crystal	space group	case	method	remark	result
amorphous phase of In-Ga-Zn-O with 1:3:6 cation stoichiometry	-	O atom (bonded to 1 Ga and 2 Zn; 2.62 Å from the defect) at an O vacancy holding one H (charge -1; as H on metal; the missing O was bonded to 1 Ga and 3 Zn; nearest metals Zn at 1.4 Å, Zn at 1.4 Å, Zn at 1.6 Å, Zn at 3.4 Å and Zn at 3.4 Å)	HSE06 on r2SCAN geometries	such values missed their lab check; a learned potential made the glass; metals trap two of the electrons, and in HSE06 such forms are almost never as stable as charge +1	quadrupole coupling C_Q of ¹⁷O 5.00 MHz
a Si dangling bond (backed by two Si and one O) near the interface of HfO2/SiO2 on Si(001)	-	0.6 Å into the Si from interface 1, the upper (001) face of Si against SiO2, total charge 0, reaction: Si-H + NH3 → Si-NH2 + H2	HISS	one path at one site in one model; not checked against measurements	forward barrier 1.72 eV; reverse barrier 1.71 eV; reaction energy (final less initial state) 0.01 eV
Ta	Im-3m	free-standing (111) nanofilm (thickness 1.81 nm), 19 atomic layers, 300 K, current along [10-1]	r²SCAN	not checked against measurements; magnetic here, unlike the bulk, perhaps spuriously; functionals differ widely on its moments	ballistic conductance per width 14.1 G₀/nm; ballistic conductance per cross-sectional area 0.600 ×10¹⁵ S/m²; ratio to the bulk's ballistic conductance per area 0.353; ratio to the bulk's conductivity (at the same constant relaxation time) 0.170; share of the ballistic conductance in the majority spin channel 54 %
one Cl atom replacing one O atom in a-InGaZnO4 at a reduced density of 4.75 g/cm³	-	mean over sites, Fermi level at the conduction band minimum, against ½Cl2 and ½O2	HSE06 (relaxed in HSE06)	a learned potential made the glass; not checked against measurements	formation energy (charge +1) 1.65 eV
Ru/Ir(111) (single adatom, B step, triangular microfacet)	-	-	r2SCAN+rVV10	functionals disagree on its spin	distance to the nearest Ir atom (at the step's foot) 2.53 Å; Bader charge (at the step's foot) 0.37 e; magnitude of its Hirshfeld spin moment (at the step's foot) 2.18 μB
electron-induced loss of a singly charged iodine cation from gas-phase RuO2I2 leaving neutral RuO2I and 2 free electrons	-	-	r2SCAN-D4//ωB97X-D3(BJ)	not checked against measurements; includes a large, rough spin-orbit shift	thermochemical threshold energy at 0 K 12.09 eV
Al(C2H5)3I* → Al(C2H5)2I* + C2H5* on Al-terminated Al3Ta(110)	-	-	optB88-vdW//rev-vdW-DF2	this method puts whole depositions too far uphill	reaction energy (each species adsorbed separately) -0.50 eV
bare Ru(0001)	-	Si atom (bonded to H, and to 3 Ru of the surface) of intact adsorbed SiH2, coverage 0.99 per nm²	r2SCAN ΔSCF on r2SCAN+rVV10 geometries	not checked against measurements; partly dissociated, with a bond stretched by over 18%; at best metastable, as a reacted form is lower	core-level Si 2p3/2 binding-energy shift (relative to Si bonded to 2 H in gaseous SiH2, after adding the adsorbate-free surface's work function) -4.06 eV; initial-state part of the Si 2p3/2 shift (relative to Si bonded to 2 H in gaseous SiH2, after adding the adsorbate-free surface's work function) 0.35 eV; final-state (screening) part of the Si 2p3/2 shift (relative to Si bonded to 2 H in gaseous SiH2, after adding the adsorbate-free surface's work function) -4.41 eV